Relaxed structures from a DFT study of Al substituting for Hf at the (011) twin boundary in monoclinic HfO2

They can include metastable forms and reference structures, such as a clean host or a free molecule. Learned potentials proposed many of the starting structures, and made any amorphous part.

A periodic cell (1 Al, 79 Hf and 160 O atoms, charge -1), relaxed in r2SCAN:
240
Lattice="-3.3708 10.3634 -10.4455 3.3708 10.3634 10.4455 14.469 0 5.2227" pbc="T T T"
O -1.829 10.624 -8.94
O 0.519 10.252 -8.156
Hf -1.181 11.426 -7.137
Hf 1.125 8.817 -6.719
O 2.848 9.892 -6.451
O -0.446 7.682 -5.754
O -0.437 12.89 -5.732
O 0.039 10.358 -5.521
O 5.156 10.364 -5.535
O 1.872 8.148 -4.83
O 1.869 13.333 -4.84
Hf 3.589 9.242 -4.552
Hf 8.726 9.299 -4.511
Hf 0.679 6.649 -4.124
Hf 0.678 11.835 -4.123
Hf 5.796 11.841 -4.116
O 7.493 10.76 -3.855
O 2.388 5.535 -3.835
O 2.401 10.747 -3.847
O 9.347 7.704 -3.182
O 4.229 7.756 -3.153
O 4.206 12.954 -3.153
O -0.883 7.761 -3.143
O -0.889 12.957 -3.134
O 9.172 13.044 -3.019
O -0.413 5.097 -2.942
O 9.717 10.16 -2.857
O -0.392 10.279 -2.912
O 4.705 10.271 -2.926
O -0.386 15.48 -2.917
O 4.719 15.461 -2.924
O 1.428 7.293 -2.232
O 6.544 7.288 -2.224
O 11.671 7.31 -2.242
O 6.495 12.448 -2.207
O 1.427 12.491 -2.223
O 11.688 12.521 -2.059
Hf 8.276 6.216 -1.96
Hf 3.146 11.395 -1.953
Hf 8.322 11.424 -1.985
Hf 3.16 16.582 -1.959
Hf 3.14 6.198 -1.942
Hf 0.21 3.621 -1.552
Hf 0.248 8.794 -1.515
Hf 5.381 8.811 -1.51
Hf 10.466 8.812 -1.513
Hf 10.465 13.941 -1.537
Hf 0.248 13.994 -1.517
Hf 5.376 13.974 -1.518
O 1.937 4.715 -1.203
O 7.089 4.701 -1.241
O 1.967 9.885 -1.241
O 7.076 9.895 -1.226
O 12.191 9.864 -1.191
O 1.956 15.109 -1.231
O 7.084 15.063 -1.229
O 3.784 18.072 -0.552
O 3.812 2.491 -0.548
O 3.791 7.672 -0.543
O 8.902 7.683 -0.547
O 3.787 12.874 -0.544
O 8.902 12.856 -0.474
O 4.26 5.145 -0.305
O 9.399 5.172 -0.319
O 4.277 10.355 -0.317
O 9.407 10.357 -0.282
O 4.282 15.554 -0.317
O 9.382 15.552 -0.304
Al 0.64 1.003 0.235
O 1.059 2.719 0.237
O 1.042 18.501 0.33
O 6.104 2.97 0.387
O 0.998 8.135 0.374
O 6.096 8.149 0.385
O 11.212 8.15 0.415
O 0.992 13.345 0.381
O 6.094 13.351 0.395
O 6.098 18.523 0.38
O 11.181 13.393 0.466
Hf 2.671 4.009 0.648
Hf 7.82 9.252 0.647
Hf 7.823 4.059 0.663
Hf 2.71 9.229 0.653
Hf 12.93 9.239 0.676
Hf 2.718 14.426 0.656
Hf 7.841 14.411 0.663
Hf 12.918 14.429 0.664
Hf 2.781 19.565 0.719
Hf 4.927 1.454 1.106
Hf 4.915 6.637 1.09
Hf 10.035 6.651 1.096
Hf 4.93 11.83 1.086
Hf 10.039 11.838 1.111
Hf 4.952 16.998 1.103
Hf 10.036 17.013 1.094
O 1.501 5.489 1.393
O 6.64 5.56 1.368
O 11.754 5.56 1.373
O 1.534 10.742 1.366
O 6.644 10.745 1.385
O 11.775 10.767 1.382
O 1.543 15.922 1.385
O 6.661 15.934 1.382
O 11.773 15.963 1.39
O 3.345 2.556 2.068
O 8.454 2.585 2.064
O 3.351 7.756 2.063
O 8.464 7.769 2.065
O 3.356 12.947 2.06
O 8.461 12.955 2.102
O 3.369 18.107 2.086
O 8.474 18.134 2.073
O 3.835 5.078 2.294
O 8.949 5.098 2.295
O 3.845 10.274 2.291
O 8.953 10.281 2.312
O 3.858 15.458 2.293
O 8.971 15.466 2.306
O 5.667 2.115 2.988
O 10.752 2.12 2.979
O 5.666 7.3 2.978
O 10.771 7.293 3.001
O 5.669 12.481 2.98
O 10.768 12.459 3.037
O 5.677 17.667 3
O 10.784 17.674 3.008
Hf 7.395 1.038 3.276
Hf 2.267 6.192 3.276
Hf 7.384 6.216 3.267
Hf 12.484 6.198 3.286
Hf 2.278 11.392 3.262
Hf 7.389 11.397 3.276
Hf 12.504 11.397 3.28
Hf 2.278 16.574 3.278
Hf 7.402 16.588 3.279
Hf 12.496 16.586 3.276
Hf 4.484 3.617 3.71
Hf 9.608 3.638 3.72
Hf 4.486 8.795 3.697
Hf 9.605 8.802 3.702
Hf 4.499 13.981 3.694
Hf 9.607 13.987 3.714
Hf 9.633 19.189 3.731
O 6.202 4.715 3.987
O 11.299 4.73 3.987
O 6.197 9.907 4.005
O 11.335 9.875 3.982
O 6.217 15.08 3.988
O 11.335 15.067 3.983
O 11.358 20.274 4.007
O 13.073 2.609 4.537
O 8.019 2.512 4.68
O 2.916 7.69 4.681
O 8.038 7.685 4.673
O 13.141 7.681 4.687
O 2.928 12.868 4.657
O 8.04 12.867 4.693
O 13.151 12.877 4.69
O 8.053 18.061 4.686
O 13.175 18.098 4.663
O 13.683 0.066 4.918
O 3.424 5.186 4.909
O 8.516 5.178 4.909
O 13.662 5.167 4.904
O 3.41 10.348 4.9
O 8.521 10.354 4.916
O 13.641 10.356 4.914
O 3.417 15.531 4.904
O 8.526 15.544 4.916
O 13.635 15.562 4.91
O 10.331 2.979 5.605
O 5.252 8.121 5.564
O 10.344 8.16 5.611
O 5.268 13.291 5.56
O 10.345 13.35 5.621
O 10.365 18.54 5.629
Hf 12.127 3.966 5.908
Hf 6.948 4.058 5.883
Hf 6.961 9.217 5.875
Hf 12.072 9.231 5.882
Hf 6.956 14.425 5.878
Hf 12.074 14.426 5.887
Hf 9.209 6.622 6.317
Hf 14.273 6.629 6.318
Hf 4.054 6.656 6.306
Hf 4.058 11.829 6.294
Hf 9.182 11.829 6.313
Hf 14.286 11.832 6.316
Hf 9.183 17.028 6.323
Hf 14.306 17.027 6.312
O 10.915 5.541 6.598
O 5.765 5.562 6.615
O 10.897 10.748 6.589
O 10.891 15.923 6.595
O 5.731 10.647 6.677
O 2.498 12.936 7.232
O 2.493 7.771 7.293
O 7.622 7.76 7.285
O 12.713 7.767 7.294
O 7.592 12.938 7.291
O 12.707 12.94 7.294
O 13.246 5.123 7.518
O 2.963 10.286 7.519
O 8.088 10.279 7.519
O 13.205 10.278 7.52
O 13.215 15.443 7.513
O 8.086 15.453 7.525
O 4.829 12.548 8.121
O 9.922 7.281 8.221
O 15.04 7.314 8.202
O 4.866 7.423 8.177
O 9.903 12.468 8.219
O 15.026 12.48 8.21
Hf 11.65 6.184 8.488
Hf 6.544 11.433 8.463
Hf 11.635 11.393 8.493
Hf 3.59 8.801 8.913
Hf 8.754 8.792 8.915
Hf 13.85 8.796 8.923
Hf 8.747 13.99 8.937
Hf 13.843 13.983 8.925
O 15.556 4.74 9.246
O 10.456 9.885 9.202
O 15.564 9.897 9.207
O 15.566 15.07 9.203
O 5.089 10.284 9.473
O 12.277 7.692 9.901
O 12.27 12.868 9.899
O 7.609 10.333 10.1
O 12.761 10.357 10.128
O 14.586 8.16 10.827
O 14.583 13.336 10.82
Hf 11.204 9.234 11.108
Hf 16.299 9.252 11.104
Hf 16.301 14.427 11.092
Hf 13.399 11.834 11.535
O 10.023 10.741 11.814
O 15.122 10.757 11.811
O 12.337 10.28 12.746
Hf 15.852 11.441 13.717

A periodic cell (80 Hf and 160 O atoms), relaxed in r2SCAN:
240
Lattice="-3.3708 10.3634 -10.4455 3.3708 10.3634 10.4455 14.469 0 5.2227" pbc="T T T"
O -1.829 10.751 -9.077
O 0.48 10.276 -8.15
Hf -1.093 11.394 -7.174
Hf 1.123 8.804 -6.738
O 2.849 9.881 -6.465
O -0.45 7.685 -5.763
O -0.45 12.867 -5.763
O 0.045 10.356 -5.538
O 5.158 10.356 -5.538
O 1.86 8.16 -4.836
O 1.86 13.342 -4.836
Hf 3.585 9.238 -4.563
Hf 8.699 9.238 -4.563
Hf 0.687 6.647 -4.127
Hf 0.687 11.829 -4.127
Hf 5.801 11.829 -4.127
O 2.413 5.569 -3.854
O 2.413 10.751 -3.854
O 7.526 10.751 -3.854
O -0.886 7.765 -3.151
O 4.228 7.765 -3.151
O 9.341 7.765 -3.151
O -0.886 12.947 -3.151
O 4.228 12.947 -3.151
O 9.342 12.947 -3.152
O -0.391 5.094 -2.927
O -0.391 10.276 -2.927
O 4.722 10.276 -2.927
O 9.836 10.276 -2.927
O -0.391 15.458 -2.927
O 4.723 15.458 -2.927
O 1.424 7.29 -2.224
O 6.538 7.291 -2.224
O 11.651 7.29 -2.224
O 1.424 12.472 -2.224
O 6.538 12.472 -2.225
O 11.651 12.472 -2.225
Hf 3.15 6.213 -1.951
Hf 8.263 6.213 -1.951
Hf 3.15 11.394 -1.952
Hf 8.263 11.394 -1.952
Hf 3.15 16.576 -1.951
Hf 0.252 3.622 -1.516
Hf 0.252 8.804 -1.516
Hf 5.365 8.804 -1.516
Hf 10.479 8.804 -1.516
Hf 0.252 13.985 -1.516
Hf 5.365 13.985 -1.516
Hf 10.479 13.985 -1.516
O 1.977 4.7 -1.243
O 7.091 4.7 -1.243
O 1.977 9.881 -1.243
O 7.091 9.881 -1.243
O 12.204 9.881 -1.243
O 1.977 15.063 -1.243
O 7.091 15.063 -1.243
O 3.792 2.504 -0.54
O 3.792 7.685 -0.54
O 8.906 7.685 -0.54
O 3.792 12.867 -0.54
O 8.906 12.867 -0.54
O 3.792 18.049 -0.54
O 4.287 5.174 -0.316
O 9.4 5.174 -0.316
O 4.287 10.356 -0.316
O 9.4 10.356 -0.316
O 4.287 15.538 -0.316
O 9.4 15.538 -0.316
O 0.989 2.978 0.387
O 6.102 2.978 0.387
O 0.988 8.16 0.387
O 6.102 8.16 0.387
O 11.215 8.16 0.387
O 0.988 13.342 0.387
O 6.102 13.342 0.387
O 11.215 13.341 0.387
O 0.988 18.523 0.387
O 6.102 18.523 0.387
Hf 2.714 4.056 0.66
Hf 7.827 4.056 0.66
Hf 2.714 9.238 0.66
Hf 7.827 9.238 0.66
Hf 12.941 9.238 0.66
Hf 2.714 14.419 0.66
Hf 7.827 14.419 0.66
Hf 12.941 14.419 0.66
Hf 2.714 19.601 0.66
Hf 4.93 1.465 1.096
Hf 4.93 6.647 1.096
Hf 10.043 6.647 1.096
Hf 4.93 11.829 1.096
Hf 10.043 11.829 1.096
Hf 4.93 17.01 1.096
Hf 10.043 17.01 1.096
O 1.542 5.569 1.369
O 6.655 5.569 1.369
O 11.768 5.569 1.369
O 1.542 10.751 1.368
O 6.655 10.751 1.369
O 11.769 10.751 1.369
O 1.542 15.932 1.369
O 6.655 15.932 1.369
O 11.768 15.932 1.369
O 3.357 2.583 2.071
O 8.47 2.583 2.071
O 3.357 7.765 2.071
O 8.47 7.765 2.071
O 3.357 12.947 2.071
O 8.47 12.947 2.071
O 3.357 18.129 2.071
O 8.47 18.128 2.071
O 3.851 5.094 2.296
O 8.965 5.094 2.296
O 3.851 10.276 2.296
O 8.965 10.276 2.296
O 3.851 15.458 2.296
O 8.965 15.458 2.296
O 5.666 2.109 2.998
O 10.78 2.109 2.998
O 5.666 7.29 2.998
O 10.78 7.29 2.999
O 5.666 12.472 2.998
O 10.78 12.472 2.998
O 5.666 17.654 2.998
O 10.78 17.654 2.998
Hf 7.392 1.031 3.271
Hf 2.278 6.213 3.271
Hf 7.392 6.213 3.271
Hf 12.505 6.213 3.271
Hf 2.278 11.394 3.271
Hf 7.392 11.394 3.271
Hf 12.505 11.394 3.271
Hf 2.278 16.576 3.271
Hf 7.392 16.576 3.271
Hf 12.505 16.576 3.271
Hf 4.494 3.622 3.707
Hf 9.607 3.622 3.707
Hf 4.494 8.803 3.707
Hf 9.607 8.804 3.707
Hf 4.494 13.985 3.707
Hf 9.607 13.985 3.707
Hf 9.607 19.167 3.707
O 6.219 4.699 3.98
O 11.333 4.699 3.98
O 6.219 9.881 3.98
O 11.333 9.881 3.98
O 6.219 15.063 3.98
O 11.333 15.063 3.98
O 11.333 20.245 3.98
O 8.034 2.504 4.683
O 13.148 2.503 4.683
O 2.921 7.685 4.683
O 8.034 7.685 4.683
O 13.148 7.685 4.683
O 2.921 12.867 4.683
O 8.034 12.867 4.683
O 13.148 12.867 4.683
O 8.034 18.049 4.683
O 13.148 18.049 4.683
O 3.416 5.174 4.907
O 8.529 5.174 4.907
O 13.642 5.174 4.907
O 3.415 10.356 4.907
O 8.529 10.356 4.907
O 13.642 10.356 4.907
O 3.416 15.538 4.907
O 8.529 15.538 4.907
O 13.642 15.538 4.907
O 10.344 2.978 5.61
O 5.23 8.16 5.61
O 10.344 8.16 5.61
O 5.23 13.342 5.61
O 10.344 13.342 5.61
O 10.344 18.523 5.61
Hf 6.956 4.056 5.883
Hf 12.07 4.056 5.883
Hf 6.956 9.238 5.883
Hf 12.07 9.238 5.883
Hf 6.956 14.419 5.883
Hf 12.069 14.419 5.883
Hf 14.285 1.465 6.318
Hf 4.058 6.647 6.319
Hf 9.172 6.647 6.319
Hf 14.285 6.647 6.319
Hf 4.058 11.829 6.318
Hf 9.172 11.829 6.318
Hf 14.285 11.829 6.318
Hf 9.172 17.01 6.318
Hf 14.285 17.01 6.318
O 5.784 5.569 6.591
O 10.897 5.569 6.591
O 5.784 10.751 6.591
O 10.897 10.751 6.591
O 10.897 15.932 6.591
O 2.485 7.765 7.294
O 7.599 7.765 7.294
O 12.712 7.765 7.294
O 2.485 12.947 7.294
O 7.599 12.947 7.294
O 12.712 12.947 7.294
O 13.207 5.094 7.518
O 2.98 10.276 7.518
O 8.093 10.276 7.518
O 13.207 10.276 7.518
O 8.093 15.458 7.518
O 13.207 15.458 7.518
O 4.795 7.29 8.221
O 9.908 7.29 8.221
O 15.022 7.29 8.221
O 4.795 12.472 8.221
O 9.908 12.472 8.221
O 15.022 12.472 8.221
Hf 11.634 6.213 8.494
Hf 6.521 11.395 8.494
Hf 11.634 11.394 8.494
Hf 3.623 8.803 8.93
Hf 8.736 8.803 8.93
Hf 13.849 8.803 8.93
Hf 8.736 13.985 8.93
Hf 13.849 13.985 8.93
O 15.575 4.699 9.203
O 5.348 9.882 9.203
O 10.462 9.881 9.203
O 15.575 9.881 9.203
O 15.575 15.063 9.203
O 12.277 7.685 9.905
O 12.277 12.867 9.906
O 7.658 10.356 10.13
O 12.771 10.356 10.13
O 14.586 8.16 10.832
O 14.586 13.342 10.832
Hf 11.198 9.238 11.105
Hf 16.312 9.238 11.105
Hf 16.312 14.419 11.105
Hf 13.414 11.829 11.541
O 10.026 10.751 11.814
O 15.139 10.751 11.814
O 12.335 10.276 12.741
Hf 15.876 11.394 13.717
O 17.013 10.356 15.352

A periodic cell (1 Al, 79 Hf and 160 O atoms, charge -1), relaxed in r2SCAN:
240
Lattice="-3.3708 10.3634 -10.4455 3.3708 10.3634 10.4455 14.469 0 5.2227" pbc="T T T"
Al -2.455 10.487 -8.75
O -0.9 9.486 -8.638
O -1.847 11.179 -7.054
O 3.255 11.226 -7.037
Hf -0.129 10.132 -6.762
Hf 4.984 10.147 -6.762
Hf 2.075 12.735 -6.332
O -1.297 13.795 -6.064
O -1.289 8.615 -6.038
O 3.808 8.635 -6.046
O 5.613 11.621 -5.35
O 0.516 6.429 -5.346
O 0.512 11.614 -5.349
O 1.016 9.098 -5.116
O 6.122 9.111 -5.125
O 0.999 14.29 -5.121
O 2.83 6.892 -4.421
O 2.817 12.092 -4.423
O 7.925 12.092 -4.43
Hf -0.573 13.17 -4.156
Hf 4.539 13.175 -4.15
Hf -0.567 7.982 -4.146
Hf 4.55 7.986 -4.149
Hf 1.645 5.386 -3.705
Hf 1.647 10.58 -3.717
Hf 6.765 10.586 -3.716
Hf 1.642 15.772 -3.713
O 3.371 9.497 -3.439
O 8.479 9.491 -3.435
O 3.363 14.687 -3.436
O 10.406 11.607 -2.841
O 0.082 6.513 -2.739
O 5.19 6.512 -2.737
O 0.076 11.701 -2.741
O 5.19 11.695 -2.739
O 0.072 16.888 -2.74
O 0.551 3.831 -2.513
O 0.568 9.028 -2.51
O 5.681 9.028 -2.513
O 10.861 9.04 -2.518
O 0.569 14.216 -2.512
O 5.676 14.209 -2.514
O 2.382 6.03 -1.803
O 7.506 6.047 -1.818
O 2.385 11.227 -1.812
O 7.526 11.244 -1.832
O 2.381 16.436 -1.813
Hf 9.267 10.152 -1.583
Hf 4.097 4.933 -1.519
Hf 4.109 10.141 -1.541
Hf 4.106 15.34 -1.541
Hf 11.464 12.694 -1.162
Hf 1.174 2.314 -1.087
Hf 1.209 7.548 -1.105
Hf 6.333 7.553 -1.105
Hf 11.446 7.562 -1.112
Hf 1.213 12.742 -1.108
Hf 6.33 12.732 -1.112
Hf 1.215 17.96 -1.09
O 2.898 3.429 -0.796
O 2.935 8.628 -0.831
O 8.059 8.64 -0.84
O 2.934 13.824 -0.831
O 8.041 13.824 -0.825
O 9.877 11.629 -0.174
O 4.75 6.425 -0.131
O 9.87 6.438 -0.133
O 4.755 11.617 -0.135
O 4.756 16.8 -0.128
O 0.127 3.949 0.095
O 5.21 3.898 0.106
O 0.133 9.112 0.096
O 5.245 9.103 0.094
O 10.366 9.111 0.088
O 0.131 14.309 0.095
O 5.246 14.289 0.095
O 10.364 14.289 0.088
O 0.158 19.644 0.171
O 1.835 1.601 0.819
O 1.947 6.903 0.799
O 7.058 6.899 0.792
O 12.179 6.907 0.799
O 1.948 12.097 0.795
O 7.071 12.084 0.785
O 12.181 12.081 0.778
O 1.95 17.282 0.803
O 7.071 17.268 0.795
Hf 3.563 2.731 1.074
Hf 8.785 2.808 1.069
Hf 3.673 7.983 1.068
Hf 8.782 7.989 1.056
Hf 3.676 13.176 1.068
Hf 8.797 13.177 1.057
Hf 3.656 18.381 1.089
Hf 8.793 18.351 1.074
Hf 0.764 5.394 1.503
Hf 5.867 5.373 1.5
Hf 11.003 5.401 1.505
Hf 0.776 10.583 1.505
Hf 5.893 10.581 1.498
Hf 11.009 10.581 1.491
Hf 0.779 15.777 1.508
Hf 5.89 15.766 1.503
Hf 11.003 15.761 1.497
O 2.472 4.293 1.792
O 7.598 4.309 1.781
O 12.721 4.312 1.78
O 2.501 9.5 1.774
O 7.611 9.494 1.779
O 12.729 9.499 1.784
O 2.503 14.687 1.778
O 7.617 14.678 1.783
O 12.732 14.685 1.779
O 4.313 1.315 2.484
O 9.413 1.336 2.475
O 4.306 6.507 2.478
O 9.423 6.516 2.475
O 4.323 11.697 2.469
O 9.438 11.697 2.461
O 4.32 16.881 2.486
O 9.439 16.879 2.481
O 4.787 3.832 2.709
O 9.912 3.851 2.702
O 4.811 9.023 2.704
O 9.926 9.028 2.7
O 4.814 14.211 2.704
O 9.93 14.21 2.704
O 4.815 19.386 2.711
O 9.928 19.39 2.711
O 1.507 6.034 3.413
O 6.616 6.037 3.401
O 11.745 6.064 3.393
O 1.516 11.225 3.403
O 6.637 11.231 3.393
O 11.746 11.233 3.397
O 1.52 16.404 3.409
O 6.636 16.412 3.404
O 11.748 16.412 3.404
Hf 3.236 4.955 3.683
Hf 8.344 4.965 3.679
Hf 13.457 4.951 3.69
Hf 3.24 10.143 3.678
Hf 8.356 10.143 3.675
Hf 13.465 10.147 3.682
Hf 3.243 15.329 3.681
Hf 8.362 15.335 3.679
Hf 13.473 15.346 3.682
Hf 10.566 2.38 4.122
Hf 5.453 7.548 4.115
Hf 10.566 7.554 4.111
Hf 5.463 12.737 4.11
Hf 10.575 12.741 4.112
Hf 5.457 17.913 4.125
Hf 10.6 17.929 4.133
O 7.166 3.456 4.395
O 12.235 3.51 4.406
O 2.065 8.635 4.389
O 7.178 8.636 4.387
O 12.287 8.646 4.396
O 2.069 13.815 4.387
O 7.182 13.83 4.397
O 12.297 13.824 4.389
O 12.327 19.011 4.398
O 13.947 1.421 4.906
O 3.882 6.436 5.093
O 8.998 6.438 5.084
O 14.101 6.45 5.09
O 3.894 11.619 5.068
O 9.003 11.623 5.082
O 14.11 11.626 5.09
O 9.01 16.81 5.093
O 14.121 16.842 5.091
O 9.469 3.928 5.32
O 4.374 9.103 5.317
O 9.489 9.111 5.315
O 4.382 14.284 5.318
O 9.496 14.297 5.319
O 6.198 6.905 6.011
O 11.307 6.91 6.014
O 6.212 12.079 5.996
O 11.311 12.093 6.014
O 11.333 17.287 6.021
Hf 13.072 2.748 6.278
Hf 2.796 8.003 6.304
Hf 7.925 7.983 6.29
Hf 13.029 7.99 6.292
Hf 2.808 13.169 6.291
Hf 7.924 13.177 6.291
Hf 13.032 13.178 6.291
Hf 13.094 18.423 6.296
Hf 10.153 5.384 6.73
Hf 5.033 10.578 6.713
Hf 10.134 10.584 6.729
Hf 10.149 15.785 6.725
O 11.859 4.302 7.01
O 6.75 9.485 7.003
O 11.856 9.503 7.004
O 6.731 14.657 7.026
O 11.86 14.684 7.003
O 3.47 11.676 7.648
O 8.564 6.514 7.702
O 13.671 6.512 7.702
O 8.563 11.7 7.7
O 13.675 11.701 7.701
O 13.681 16.894 7.704
O 14.162 3.815 7.926
O 3.942 9.034 7.941
O 9.06 9.028 7.929
O 14.166 9.027 7.929
O 9.051 14.212 7.936
O 14.17 14.213 7.928
O 10.875 6.044 8.63
O 5.769 11.225 8.604
O 10.869 11.231 8.629
Hf 12.597 4.949 8.895
Hf 7.481 10.145 8.903
Hf 12.591 10.147 8.906
Hf 12.599 15.331 8.903
Hf 9.695 7.552 9.342
Hf 14.81 7.552 9.34
Hf 9.685 12.742 9.35
Hf 14.812 12.738 9.34
O 6.318 8.642 9.625
O 11.42 8.637 9.617
O 11.412 13.825 9.616
O 13.239 6.437 10.312
O 8.112 11.61 10.318
O 13.237 11.621 10.311
O 8.623 9.106 10.546
O 13.73 9.106 10.54
O 13.73 14.288 10.537
O 15.547 6.913 11.242
O 10.434 12.084 11.237
O 15.549 12.092 11.235
Hf 9.261 10.579 11.952
Hf 14.376 10.581 11.955
O 10.984 9.494 12.231
O 16.097 9.506 12.226
O 15.081 11.223 13.844
Hf 16.851 10.191 14.153
